Compound & Symmetry & System & Theory & Result \\
\hline
Sr2MgSe3 & P-3m1 & on the lattice of Sr2MgS3 & GGA-PBEsol & elastic constant C13 67.53 GPa; elastic constant C33 119.2 GPa; elastic constant C44 58.50 GPa; Poisson's ratio (Hill average) 0.302; longitudinal speed of sound in a polycrystal 5.092 km/s; transverse speed of sound in a polycrystal 2.713 km/s \\
cubic IrRu3 & Pm-3m & - & HSE12 & calculated band gap 0.0 eV \\
orthorhombic ordered CdHf0.5Zr0.5N2 & Imma & Imma ordered phase, 62% dissimilar pairs & r²SCAN & volume 13 Å³ per atom \\
cubic Ti3Ge & Pm-3n & - & GGA-PBEsol & density of states within about 0.2 eV of the Fermi level 1.479 states/eV per atom; shear modulus (Hill average) 59.23 GPa; Young's modulus (Hill average) 155.1 GPa; elastic constant C11 235.7 GPa; elastic constant C12 85.34 GPa; elastic constant C44 50.47 GPa \\